First-principles data

Compound; Space group; Functional; Result
TlSrCuCl4; P21/m; r²SCAN+rVV10; "field gradient Vzz (Tl) -6.76 ×10²¹ V/m²; field gradient's asymmetry (Tl) 0.36; field gradient Vzz (Sr) 4.57 ×10²¹ V/m²; field gradient's asymmetry (Sr) 0.67; quadrupole coupling size (Sr) 33.7 MHz; highest NQR line (Sr) 5.41 MHz"
GaLa2Ge; #38; DFT (r2SCAN); bulk modulus 59 GPa
C20H40Ag2N2O6S8; #2; r²SCAN+rVV10; "mean Bader charge (Ag) 0.44 e; mean Bader charge (C) -0.07 e; mean Bader charge (O) -0.59 e; mean Bader charge (N) 0.86 e; mean Bader charge (H) 0.06 e; mean Bader charge (S) -0.03 e"
Y4Mo2Si3C3; C2/c; DFT (r2SCAN); volume 16.8 Å³/atom